Simulation summary

amorphous oxide of In and Ga in the atomic ratio 1:5, Ga atom (with a share of the trapped electrons; neighbours O at 1.84, 1.90 and 1.94 Å; nearest metal Ga at 2.42 Å; 1.64 Å from the defect) at an O vacancy (charge 0; the missing O was bonded to 3 Ga; nearest metals Ga at 1.5 Å, Ga at 1.6 Å, Ga at 2.3 Å, In at 3.5 Å and Ga at 3.7 Å)
functional: HSE06 on r²SCAN geometries
remark: such values missed their lab check; a learned potential made the glass
C_Q(⁷¹Ga): -21.3 MHz
asymmetry parameter η of the electric field gradient tensor: 0.70